First-principles data

r²SCAN+U run on CrLa2CaO6 in No. 2 finished: mean Cr spin magnetic moment including the spin polarization it induces = 2 μ_B
r2SCAN run on ZnTi3N in No. 63 finished: absorption cross section per unit volume of a small sphere in water from 400 to 700 nm = 16 μm²/μm³, absorption cross section per unit volume of a small sphere in water from 700 to 1350 nm = 4.7 μm²/μm³
HSE06 run on Ga3In9Bi4S24 in No. 6 finished: calculated band-gap energy (incl. SOC) = 2.31 eV
r²SCAN + SOC run on PtGe3P2 in No. 1 finished: spin-splitting energy ΔE (VB) = 35 meV, conduction-band spin splitting = 0.00 meV, k-linear conduction-band spin-splitting coefficient = 0.17 eV Å
r²SCAN + SOC run on RbLuZnS3 in Cmcm finished: spin-splitting energy ΔE (VB) = 0.00 meV, spin-splitting parameter α of the valence band = 0.00 eV Å, conduction-band spin splitting = 0.00 meV, k-linear conduction-band spin-splitting coefficient = 0.00 eV Å
r²SCAN+U run on MoVCsF6 in No. 74 finished: total magnetic moment per atom = 0.67 μB per atom
r2SCAN run on CoFe2 in No. 11 finished: mean Bader charge on iron atoms = 0.07 e, mean Bader charge on cobalt atoms = -0.13 e
r2SCAN run on Ag5Ga2 in C2/c finished: Ag 4d partial density of states at the Fermi level per eV per Ag atom = 0.051, Ga 4s partial density of states at the Fermi level per eV per Ga atom = 0.092, Ga 4p partial density of states at the Fermi level per eV per Ga atom = 0.43
r2SCAN run on ZnZrSc in No. 63 finished: ⟨V_Bader⟩(Sc) = 12.9 Å³, ⟨V_Bader⟩(Zr) = 25.4 Å³, ⟨V_Bader⟩(Zn) = 22.9 Å³
r2SCAN run on Pd7ScBa2P3 in No. 119 finished: absorption cross section per unit volume of a small sphere in water from 400 to 700 nm = 20 μm²/μm³, absorption cross section per unit volume of a small sphere in water from 700 to 1350 nm = 7.9 μm²/μm³
r2SCAN run on PuRb2As2O6 in No. 12 finished: hole effective mass along the b axis = 1.7 m_0, hole effective mass m_h* at 7° from the (100) normal = 3.0 m_0, m* of holes at 7° from the c-axis = 19 m_0
r2SCAN run on VFrN2 in No. 227 finished: mean Bader charge on francium atoms = 0.80 e, mean Bader charge on vanadium atoms = 1.96 e, mean Bader charge on nitrogen atoms = -1.38 e